ωB97M-V//ωB97X-D3(BJ) predicts that gaseous SnCl4(NCMe) (name: (acetonitrile)tetrachlorotin) has a ΔE_relax (cation, neutral geometry → cation geometry) of -1.20 eV and a ΔE for relaxation of the anion from the neutral geometry to a weakly bound fragment complex of -1.84 eV. transition-state theory with Eckart tunneling on PW6B95-D3(BJ)//ωB97X-D3(BJ) gives the gas-phase silylation Cu(dmap)2 + SiH4 → Cu(SiH3)(dmap) + Hdmap (Hdmap: 1-dimethylamino-2-propanol, dmap: 1-dimethylamino-2-propoxide) (remark: not checked against measurements) a log10 of the bimolecular rate constant in cm³/(molecule·s) at 100 °C (high-pressure limit) of -25.9, a log10 of the bimolecular rate constant in cm³/(molecule·s) at 200 °C (high-pressure limit) of -23.1, a log10 of the bimolecular rate constant in cm³/(molecule·s) at 300 °C (high-pressure limit) of -21.3 and a log10 of the bimolecular rate constant in cm³/(molecule·s) at 400 °C (high-pressure limit) of -20.0. r2SCAN with a full core hole gives an O atom (neighbours Ga at 1.85 Å (which has 4 O), Zn at 1.87 Å (3 O), In at 2.27 Å (6 O), In at 2.39 Å (6 O); 3.02 Å from the defect) at an O vacancy (charge 0; the missing O was bonded to 2 Ga and 1 Zn; nearest metals Ga at 1.6 Å, Ga at 1.6 Å, Zn at 2.0 Å, Zn at 3.8 Å and In at 3.8 Å) in non-crystalline InGaZnO₄ (remark: such values missed their lab check; a learned potential made the glass) an E_onset(with defect) − E_onset(without defect) for the same atom's O K-edge absorption of -0.53 eV and an O K-edge XANES centroid shift (same atom, with defect minus without) of 0.04 eV. RPBE//rev-vdW-DF2 gives the reaction Mo(CH2CHCH2)Cp(CO)2* + O* → Mo(CH2CCH2)Cp(CO)2* + OH* on Mo(321) (remark: this method puts whole depositions too far uphill) a surface reaction energy ΔE, each adsorbate in its own cell of 0.04 eV. HSE06 hybrid DFT gives wz-AlN:Ca,Sn with 8.33% Ca and 8.33% Sn as percentages of all cation sites (σ = 0, monodomain, single SQS configuration, Al₄₀Ca₄Sn₄N₄₈) (remark: the same calculation in r2SCAN+rVV10 missed its lab check) a piezoelectric modulus d33 of 6.9 pm/V, a piezoelectric modulus d31 of -2.9 pm/V, a piezoelectric modulus d15 of -3.8 pm/V and an effective piezoelectric coefficient d33,f of a clamped film along c of 4.81 pm/V. CCSD(T)//ωB97X-D3(BJ) predicts that the electron-induced loss of a singly charged hydrogen cation from gas-phase Ti(O)H leaving neutral TiO and 2 free electrons (remark: not checked against measurements; some of this molecule's thresholds have a large triples correction) has a thermochemical threshold Eth(0 K) of 16.14 eV. r2SCAN+rVV10 gives a free-standing HfO₂ slab (parent phase: monoclinic P21/c, orientation: (1̄11), cation layers: 6) (adsorbate-free, 2 La substituted for Hf and 1 O removed per 44 Å² cell, La at the film center) (remark: not checked against measurements; the k-mesh can miss a band edge) a surface ionization potential on the side where the vacuum level lies higher of 6.86 eV, an ionization potential (IP) at the face with the lower vacuum level of 6.51 eV, an EA (higher-vacuum-level surface) of 3.61 eV, an electron affinity (EA) on the lower-vacuum-level side of 3.26 eV and a theoretical VBM–CBM gap (counting any surface states) of 3.25 eV. ωB97M-V/SMD//B3LYP-D4 predicts that Si–O bond cleavage in Si(OSiH₃)₃-OH (SiO₂ cluster model) by HF with acetic acid in aqueous solution (microsolvated by 3 additional H2O, c(preassociated etchant) = 1 mol/L, associative path) (remark: this method missed its lab check) has a Gibbs energy change ΔG for forming the prereaction complex from the separated reactants at 25 °C of 26.8 kJ mol⁻¹, a free energy of TS1 (Si–F formation with H transfer) relative to the isolated reactants at 25 °C of 52.7 kJ mol⁻¹, a Gibbs free energy of the first intermediate (adduct) relative to the separated reactants at 25 °C of 41.5 kJ mol⁻¹, a Gibbs free energy of the second intermediate (adduct) relative to the separated reactants at 25 °C of 24.4 kJ mol⁻¹, a ΔG‡ for Si-O bond cleavage via TS3 measured from the separated reactants at 25 °C of 29.2 kJ mol⁻¹ and a Gibbs free energy of the product complex relative to the separated reactants at 25 °C of 4.9 kJ mol⁻¹. rev-vdW-DF2 predicts that splitting of CHCHCHCHC* into co-products CHCHCHC* and CH* on the (111) face of rhodium has a r‡(C–C), breaking bond of 1.96 angstrom, an imaginary frequency of the transition state (magnitude, rigid slab) of 360 1/cm, a q_Bader(ads) at the TS of -0.59 e and a ΔE_ZPE‡ for the forward reaction of -0.08 eV. rev-vdW-DF2 predicts that surface decomposition of CHOH* to HCO* + H* on the Si termination of tetragonal-phase MoSi₂(112) has a stretched O-H bond length in the TS geometry (bond breaking) of 1.33 angstrom, an imaginary frequency of the transition state (magnitude, rigid slab) of 1284 1/cm, a q_Bader(ads) at the TS of -0.62 e and a ΔE_ZPE‡ for the forward reaction of -0.18 eV. RPBE//r2SCAN+rVV10 predicts that the reaction GaMe3 → GaMe2* + Me* (dissociative adsorption) on unpassivated Ru(0001) surface (1.01 nm² surface cell) (remark: not checked against measurements; other bonds change too) has a product energy referenced to the separated reactants of -1.03 eV. scalar-relativistic LDA predicts that an isolated pair of neutral K and Tl atoms (lowest electronic state found, relative to the separate atoms) (remark: not checked against measurements; lacks spin-orbit coupling, which matters here) has an interaction energy at a separation of 1 Å of 175.4 eV, an interaction energy at a separation of 1.1 Å of 116.9 eV, an interaction energy at a separation of 1.2 Å of 79.20 eV, an interaction energy at a separation of 1.3 Å of 54.21 eV, an interaction energy at a separation of 1.4 Å of 37.41 eV and an interaction energy at a separation of 1.5 Å of 25.98 eV. r2SCAN meta-GGA predicts that an In atom (neighbours O at 2.08, 2.14, 2.14, 2.16 and 2.19 Å; nearest metal Zn at 3.17 Å; 5.1 Å from the defect) at an O vacancy (charge +1; the missing O was bonded to 1 In, 1 Ga and 2 Zn; nearest metals Ga at 1.9 Å, Zn at 2.0 Å, Zn at 2.3 Å, In at 2.8 Å and Ga at 3.5 Å) in amorphous mixed oxide of indium, gallium and zinc in the atomic proportions 1:3:6 (remark: not checked against measurements; a learned potential made the glass; this method's Ga and In couplings were 30 to 70% too small in two measured radicals; the isotropic part lacks core polarization; this form is never the stable one in HSE06) has a ¹¹⁵In hyperfine tensor average (Axx + Ayy + Azz)/3 of 92.4 MHz, a principal hyperfine parameter Aii of ¹¹⁵In (smallest in magnitude) of 90.3 MHz, an A_mid(¹¹⁵In) (hyperfine principal value of intermediate magnitude) of 90.4 MHz and a ¹¹⁵In HFCC (largest-magnitude principal component) of 96.3 MHz. ωB97M-V//r2SCAN+rVV10 predicts that an inhibitor layer of butylphosphonic acid (bound by BuPO3H2 → PC4H10O3* + H*) on AlN(0001) with 75% of the surface Al atoms bearing NH₂ and 25% bearing NH₃ (1.00 nm² supercell) (remark: r2SCAN+rVV10 missed its lab check on layers' densities and losses; the polar slab has an unscreened field; this layer may not form) has a reaction energy per molecule for raising the grafting density from 0 to 1 nm⁻² of -1.53 eV, a reaction energy per molecule for raising the grafting density from 1 to 2 nm⁻² of -1.72 eV, a reaction energy per molecule for raising the grafting density from 2 to 3 nm⁻² of -1.47 eV, a reaction energy per molecule for raising the grafting density from 3 to 4 nm⁻² of -1.52 eV and a reaction energy per molecule for raising the grafting density from 4 to 5 nm⁻² of -0.72 eV. spin-polarized r2SCAN+rVV10 on geometries relaxed without spin gives a shorted capacitor of tetragonal (P4mm) PbTiO3 (001) between TiN(001) electrodes (16 cation planes thick, ending in TiO2 below and PbO above, rock-salt TiN strained to fit the film, abrupt single-domain model, at the top electrode) (remark: the same calculation in r2SCAN+rVV10 missed its lab check; the electrode is strained by up to 8.1%; sensitive to the k-mesh; carriers spilled into the film in r2SCAN+rVV10, so barriers and fields reflect a pinned band edge, not the interface; includes any change in the interface's bonding) a switching-induced shift of the electron injection barrier (P away from minus toward the electrode) of 0.09 eV. HSE06 hybrid DFT predicts that a vacant O site near the interface of (001)-oriented monoclinic HfO₂ on amorphous SiO₂ (distance to interface 2 = 0.6 Å, in a-SiO₂, nearest neighbors 1 × Hf, 1 × Si) (remark: one site in one model; this method missed its lab check) has a vertical level above the valence band of monoclinic HfO₂, charge -1 to 0 of 4.13 eV, an E_relax after vertical transition (-1 → 0) of 1.15 eV and a ΔQ (0/-1) of 4.1 amu^½ Å.